{"compound": "CaIrO3-type MgGeO3", "experimental value": "MgGeO3 (ilmenite, R-3): density 4.97 g/cm³", "method": "r²SCAN", "ρ [g/cm³]": 5.29, "formation energy ΔEcp relative to the most competing phases [meV/atom]": 135, "cohesive energy [eV atom⁻¹]": 5.01}